1. Ta2C [P-3m1], vacancy-assisted lanthanum migration, Ta-site substitutional–vacancy pair, vacancy also on the Ta site: r2SCAN meta-GGA magnetic moment of La (at the transition state) 0 μB, relaxation volume (at the transition state) 7.6 Å³, shortest La-C distance (at the transition state) 2.47 Å, shortest La-Ta distance (at the transition state) 2.85 Å